With r2SCAN, we obtain for SrAg2Sn2 [I4/mmm] an optical reflectivity R at 450 nm of 46 %, an optical reflectivity R at 550 nm of 62 %, an optical reflectivity R at 633 nm of 76 % and an optical reflectivity R at 650 nm of 77 %.
With r2SCAN, we obtain for Ca5Zn4Sn [P4/mmm] an optical reflectivity R at 450 nm of 53 %, an optical reflectivity R at 550 nm of 56 %, an optical reflectivity R at 633 nm of 58 % and an optical reflectivity R at 650 nm of 59 %.
With r2SCAN, we obtain for Y$_5$PtGa$_2$ [No. 55] an optical reflectivity R at 450 nm of 46 %, an optical reflectivity R at 550 nm of 54 %, an optical reflectivity R at 633 nm of 55 % and an optical reflectivity R at 650 nm of 55 %.
Calculations on Sr$_2$Zn$_3$Ga$_4$Sn [No. 115] with r2SCAN yield an optical reflectivity R at 450 nm of 60 %, an optical reflectivity R at 550 nm of 58 %, an optical reflectivity R at 633 nm of 54 % and an optical reflectivity R at 650 nm of 54 %.
Calculations on La$_6$Pt$_{13}$Al$_4$ [No. 229] with r2SCAN yield an optical reflectivity R at 450 nm of 41 %, an optical reflectivity R at 550 nm of 49 %, an optical reflectivity R at 633 nm of 58 % and an optical reflectivity R at 650 nm of 57 %.
With r2SCAN, we obtain for Sc$_2$Ru$_3$Al [No. 194] an optical reflectivity R at 450 nm of 61 %, an optical reflectivity R at 550 nm of 60 %, an optical reflectivity R at 633 nm of 60 % and an optical reflectivity R at 650 nm of 59 %.
With r2SCAN+rVV10, we obtain for Hg2SnSiAs4 [I-4] an optical reflectivity R at 450 nm of 42 %, an optical reflectivity R at 550 nm of 40 %, an optical reflectivity R at 633 nm of 44 % and an optical reflectivity R at 650 nm of 45 %.
Calculations on Cu$_6$ScO$_8$Cl [No. 225] with r2SCAN yield an optical reflectivity R at 450 nm of 26 %, an optical reflectivity R at 550 nm of 28 %, an optical reflectivity R at 633 nm of 27 % and an optical reflectivity R at 650 nm of 26 %.
Calculations on ScV$_6$Ge$_6$ [No. 191] with r2SCAN yield an optical reflectivity R at 450 nm of 44 %, an optical reflectivity R at 550 nm of 46 %, an optical reflectivity R at 633 nm of 50 % and an optical reflectivity R at 650 nm of 51 %.
With r2SCAN, we obtain for YFe4B2 [Cmmm] an optical reflectivity R at 450 nm of 51 %, an optical reflectivity R at 550 nm of 53 %, an optical reflectivity R at 633 nm of 58 % and an optical reflectivity R at 650 nm of 59 %.
With r2SCAN, we obtain for Ba2Pt4Ge3As [P-4m2] an optical reflectivity R at 450 nm of 39 %, an optical reflectivity R at 550 nm of 56 %, an optical reflectivity R at 633 nm of 59 % and an optical reflectivity R at 650 nm of 60 %.
With r2SCAN+rVV10, we obtain for AuInSb$_2$ [No. 10] an optical reflectivity R at 450 nm of 75 %, an optical reflectivity R at 550 nm of 76 %, an optical reflectivity R at 633 nm of 75 % and an optical reflectivity R at 650 nm of 75 %.